Calculated properties

With r²SCAN, we obtain for ThMo2O8 (P21/c) a bulk modulus of 41 GPa. With r2SCAN+rVV10, we obtain for TlNd4Te3 (I4/mmm, #139) a bulk modulus of 61 GPa.